Simulation summary

Calculations on Bi_Si substitutional impurity at the MoSi2(001)∥Si(110) interface (at a coverage of 0.8 × 10¹⁴ atoms cm⁻²) with r2SCAN (remark: the contact is strongly strained; the reference site may not be converged; an idealized interface; this method failed its lab check) yield a segregation energy (from the interior of Si) of -1.01 eV and a segregation energy (from the interior of MoSi2) of -2.86 eV.